{"formula": "Y₆Co₂Al", "sg": "Immm", "xc": "r2SCAN", "net spin moment [Bohr magnetons per atom]": 0.04}
{"formula": "CuMn₂SnCl₈", "sg": "P2/m", "xc": "r2SCAN+U", "net spin moment [Bohr magnetons per atom]": 0.75}
{"formula": "Ba2CrF6", "sg": "Cmce", "xc": "r2SCAN+U", "net spin moment [Bohr magnetons per atom]": 0.44}
{"formula": "MgRhF₆", "sg": "P312", "xc": "r2SCAN", "net spin moment [Bohr magnetons per atom]": 0.00}
{"formula": "La3Os2O10", "sg": "C2/m", "xc": "r2SCAN", "net spin moment [Bohr magnetons per atom]": 0.00}
{"formula": "Sc₂Co₄GaGe₃", "sg": "P4̄m2", "xc": "r2SCAN", "net spin moment [Bohr magnetons per atom]": 0.00}
{"formula": "SrCo₂SbF₈", "sg": "P1̄", "xc": "r2SCAN+U", "net spin moment [Bohr magnetons per atom]": 0.42}
{"formula": "Y₅Si₄", "sg": "Pnma", "xc": "r2SCAN", "net spin moment [Bohr magnetons per atom]": 0.26}